Simulation summary

[r²SCAN] NbV3Ga2C2 [P3m1]: NN V–C separation = 2.01 Å, NN Nb–C separation = 2.18 Å, NN V–Ga separation = 2.70 Å
[r²SCAN shifted to the HSE06 gap] Al3O3(PO4) [R3m]: ordinary index n_o at 589 nm (E ⊥ c) = 1.65, refractive index for 589 nm light polarised parallel to the c-axis = 1.64
[r²SCAN+rVV10] C6H13Cl3CoN2 [P21]: opposite-spin valence band edge below the VBM = 0.68 eV, E_CBM(opposite spin) − E_CBM = 2.20 eV
[r²SCAN] alpha-CdP2O6: conduction-band effective mass along c = 0.51 m_e, effective mass of electrons along the crystallographic b axis = 0.54 m_e, a-axis electron effective mass = 0.55 m_e